First-principles data

TASK gives an O vacancy with added H near the interface of amorphous Al2O3 on amorphous SiO2 (0.6 Å into the amorphous Al2O3 from interface 1) (remark: one site in one model; a metastable level in HSE06; the passivant doesn't stay bonded at the defect; includes a wider rearrangement of the stack; an unsure charge correction; its depth differs with its charge; the same calculation in HSE06 missed its lab check) a transition level above valence band of amorphous Al2O3 (+3/+2) of 3.47 eV.